First-principles data

Task: estimate the PBEsol result for Ti4CuTe8 in F-43m.
Answer: density of states within about 0.4 eV of the Fermi level 0.710 states/eV per atom, shear modulus (Hill average) 19.68 GPa, Young's modulus (Hill average) 52.42 GPa, elastic constant C11 78.23 GPa, elastic constant C12 38.89 GPa and elastic constant C44 19.68 GPa

Q: What does PBEsol give for MnFe2Si in P4/mmm (spins parallel)?
A: The density of states within about 0.4 eV of the Fermi level is 0.731 states/eV per atom, the spin polarisation near the Fermi level is 74.88 % and the largest spin moment on one atom is 2.568 μB.

Task: estimate the rev-vdW-DF2 result for UPt2In in I4/mmm (+1% biaxial strain in the (001) plane).
Answer: density of states within about 0.4 eV of the Fermi level 1.565 states/eV per atom and largest spin moment on one atom 1.553 μB

Q: What does WC give for tetragonal ordered Ta$_{1.5}$Nb$_{0.5}$Mo in P4/mmm, no. 123?
A: The density of states within about 0.4 eV of the Fermi level is 0.978 states/eV per atom.